According to rev-vdW-DF2, Al(CH₃)₂(ads) on (Al,Ir)-terminated IrAl(110) with PF₃(ads) already present at 2.9 nm⁻² (A = 1.02 nm²) (remark: a bond is so stretched that an adsorbate may be little more than its pieces) has a d_min(Al–Ir), adsorbate Al to surface Ir of 2.39 Å, a shortest Al(adsorbate)–Al(surface) bond length of 2.97 Å, a d_min(C–Ir), adsorbate C to surface Ir of 2.23 Å, an internal C-H bond length of the adsorbate of 1.10 Å and an internal Al-C bond length of the adsorbate of 1.95 Å.